Simulation summary

Calculations on body-centered cubic Nb with RPA on RPBE's orbitals, for r²SCAN's lowest face yield a surface formation energy calculated within the random-phase approximation (RPA) of 2.49 J m⁻².
Calculations on CuAlS2 in P-4m2 with RPA on RPBE's orbitals, for r²SCAN+rVV10's lowest face yield a surface formation energy calculated within the random-phase approximation (RPA) of 0.42 J m⁻².
Calculations on hexagonal Co3MgB2 in P6/mmm with RPA on RPBE's orbitals, for r²SCAN's lowest face yield a surface formation energy calculated within the random-phase approximation (RPA) of 2.47 J m⁻².
With RPA on RPBE's orbitals, for r²SCAN's lowest face, we obtain for rhombohedral AlGaCu in R-3m a surface formation energy calculated within the random-phase approximation (RPA) of 1.20 J m⁻².
With RPA on RPBE's orbitals, for r²SCAN's lowest face, we obtain for Ag4Cd2Al3 in R3m a surface formation energy calculated within the random-phase approximation (RPA) of 0.72 J m⁻².
Calculations on orthorhombic Al2CuCo in Cmme with RPA on RPBE's orbitals, for r²SCAN's lowest face yield a surface formation energy calculated within the random-phase approximation (RPA) of 1.76 J m⁻².
Calculations on tetragonal La2ON in P4/mmm with RPA on RPBE's orbitals, for r²SCAN's lowest face yield a surface formation energy calculated within the random-phase approximation (RPA) of 1.02 J m⁻².
Calculations on orthorhombic Sc2SiAs in Cmcm with RPA on RPBE's orbitals, for r²SCAN+rVV10's lowest face yield a surface formation energy calculated within the random-phase approximation (RPA) of 0.97 J m⁻².
Calculations on tetragonal Al2ZnNb in P4/mmm with RPA on RPBE's orbitals, for r²SCAN's lowest face yield a surface formation energy calculated within the random-phase approximation (RPA) of 1.36 J m⁻².
Calculations on YZrNi2 in Amm2 with RPA on RPBE's orbitals, for r²SCAN's lowest face yield a surface formation energy calculated within the random-phase approximation (RPA) of 1.46 J m⁻².
Calculations on NiAs-type NbS in P63/mmc with RPA on RPBE's orbitals, for r²SCAN's lowest face yield a surface formation energy calculated within the random-phase approximation (RPA) of 1.01 J m⁻².
Calculations on epsilon-Cu3Sb in Pmmn with RPA on RPBE's orbitals, for r²SCAN's lowest face yield a surface formation energy calculated within the random-phase approximation (RPA) of 0.59 J m⁻².
Calculations on cubic TaHf3C4 in Pm-3m with RPA on RPBE's orbitals, for r²SCAN's lowest face yield a surface formation energy calculated within the random-phase approximation (RPA) of 2.09 J m⁻².
Calculations on hexagonal NbB2 with RPA on RPBE's orbitals, for r²SCAN's lowest face yield a surface formation energy calculated within the random-phase approximation (RPA) of 2.14 J m⁻².
Calculations on CrB-type CoTh with RPA on RPBE's orbitals, for r²SCAN+rVV10's lowest face yield a surface formation energy calculated within the random-phase approximation (RPA) of 1.28 J m⁻².
With RPA on RPBE's orbitals, for r²SCAN's lowest face, we obtain for orthorhombic GaNi2Ca in Pmma a surface formation energy calculated within the random-phase approximation (RPA) of 0.74 J m⁻².
With RPA on RPBE's orbitals, for r²SCAN+rVV10's lowest face, we obtain for diamond cubic Si a surface formation energy calculated within the random-phase approximation (RPA) of 1.61 J m⁻².
Calculations on ScNi in Pm-3m with RPA on RPBE's orbitals, for r²SCAN's lowest face yield a surface formation energy calculated within the random-phase approximation (RPA) of 1.59 J m⁻².
With RPA on RPBE's orbitals, for r²SCAN's lowest face, we obtain for HfGaAl2 in I4/mmm a surface formation energy calculated within the random-phase approximation (RPA) of 1.71 J m⁻².
Calculations on orthorhombic Rh2YLa in Amm2 with RPA on RPBE's orbitals, for r²SCAN's lowest face yield a surface formation energy calculated within the random-phase approximation (RPA) of 1.11 J m⁻².
Calculations on ScAlF6 in Fm-3m with RPA on RPBE's orbitals, for r²SCAN's lowest face yield a surface formation energy calculated within the random-phase approximation (RPA) of 0.74 J m⁻².